DFT results

Within DFT (HSE06), CuMnVO$_{4}$ (Cmcm) is found to have a band gap of the HSE06 run from which G0W0 starts of 2.59 eV. TaVO$_{4}$ (I4$_{1}$md) was studied in DFT (HSE06), where its band gap of the HSE06 run from which G0W0 starts equals 2.83 eV. MgNi4O8 (R-3m) was studied in DFT (HSE06), where its band gap of the HSE06 run from which G0W0 starts equals 1.95 eV. Within DFT (HSE06), Bi$_{2}$NiO$_{6}$ (P4$_{2}$/mnm) (start: HSE06) is found to have a band gap of the HSE06 run from which G0W0 starts of 0.63 eV. Within DFT (HSE06), Bi$_{4}$MnFe$_{3}$O$_{12}$ (P1) is found to have a band gap of the HSE06 run from which G0W0 starts of 2.64 eV. Within DFT (HSE06), CuNi$_{9}$O$_{10}$ (P-1) is found to have a band gap of the HSE06 run from which G0W0 starts of 2.85 eV.